Simulation summary

## NaAgPbSnCl6 (R3, no. 146)
N12-SX results
theoretical energy band gap: 4.23 eV

## Tl4GeBi2S (I-42m, no. 121)
DFT-HSE06 results
theoretical energy band gap: 0.00 eV

## Rb3InI4 (rubidium indium iodide) (Cmmm, no. 65)
DFT-HSE06 results
theoretical energy band gap: 3.73 eV

## CdHg2ZnTeS3 (Amm2, no. 38), +6.75% shear strain between [010] and [001]
B1WC results
theoretical energy band gap: 0.82 eV